Computed values

* rhombohedral TlSmSe$_2$ (10$\bar{1}$4) surface in R$\bar{3}$m, outermost layer Se, subsurface TlSm, from the bulk band edges: r2SCAN+rVV10 (remark: 4f levels left out) electron affinity 2.9 eV
* tetragonal LaMgPtGe$_2$ (101) surface in I$\bar{4}$m2, outermost layer Mg, subsurface Ge and, on the other side, outermost layer La, subsurface Pt: r2SCAN mean surface energy 1.18 J/m², mean tensile surface stress averaged over directions 1.0 N/m
* triclinic Bi$_2$Cu$_5$B$_4$O$_{14}$ in P$\bar{1}$: r2SCAN nearest neighbours (B–O) 1.36 Å, nearest neighbours (Cu–O) 1.89 Å, nearest neighbours (Bi–O) 2.15 Å
* Li2HfF6 in P-31m, S on F's site: DD-RSH-CAM (remark: further charges may be stable) transition level above valence band (0/-1) 8.05 eV, transition level below conduction band (0/-1) 6.07 eV
* two-layer pseudowollastonite (CaSiO$_3$), H interstitial (H$_{i}$): r2SCAN with HSE06 band edges transition level above valence band (+1/-1) 4.24 eV, transition level below conduction band (+1/-1) 2.30 eV
* monoclinic PtGeO$_4$ in C2/m: r2SCAN+rVV10 computed layer band gap 2.48 eV, computed layer least direct gap 2.61 eV, computed layer band gap with spin-orbit coupling 2.54 eV
* Ruddlesden-Popper Rb$_2$CdCl$_4$, antisite Cd on the Rb sublattice (Cd$_{Rb}$): r2SCAN+rVV10 with HSE06 band edges zero phonon line (hole capture at charge -1) 3.31 eV, relaxation energy (hole capture at charge -1) 1.24 eV, mean phonon energy (hole capture at charge -1) 15 meV, lower bound on the Huang Rhys factor (hole capture at charge -1) 82.4, classical barrier to nonradiative capture (hole capture at charge -1) 0.87 eV, emission peak if radiative (hole capture at charge -1) 2.07 eV
* SrMg$_2$SbAs in P$\bar{3}$m1, disordered solid solution: r2SCAN+rVV10 mixing energy 18.6 meV/atom, interaction parameter 0.186 eV per shared site, density 4.04 g/cm³, volume above Vegard's law 0.2 %